Computed values

Mg2PdIn (P4/mmm) / PET-OMAD-S (machine-learned potential) (remark: doubtful: the cell and its end members may not have kept one structure) / energy of mixing ΔE_mix (reference states: Pd3In and Mg3In, both in space group Pm-3m) -179.6 meV/atom